compound  system  theory  remark  length of the shortest oxygen–hafnium bond [Å]  longest O–Hf bond length [Å]
amorphous HfO2 with 6.7 OH groups/nm²  surface O atom (bonded to 3 Hf; 3.9 Å below the adsorbate-free surface's top heavy atom) beside intact adsorbed HfCp(NMe2)3, adsorption density 0.84 nm⁻²  r²SCAN+rVV10  one small patch, and a learned potential made the glass; at best metastable, as a reacted form is lower; a bond of the surface opens  1.98  2.17